Mg4CdZnO6 (space group P-3m1) was studied in B1WC, where its computed direct gap Eg,dir equals 3.671 eV and its median optical transition energy equals 11.63 eV. zinc-blende CdSe was studied in WC, where its computed direct gap Eg,dir equals 0.449 eV. As measured, it has a band gap of 1.7 eV (zincblende, 300 K). Within r²SCAN+D3(BJ), Al2TeSe4 (space group I4/m) (-1% biaxial strain in the (001) plane) is found to have a computed direct gap Eg,dir of 2.079 eV. Within HSE06, RbScO2 (space group P63/mmc) (+1% uniaxial strain along [1-100]) is found to have a computed direct gap Eg,dir of 5.524 eV, a strain energy of 0.907 meV atom⁻¹ and a uniaxial stress (+ tensile, − compressive) of 1.980 GPa.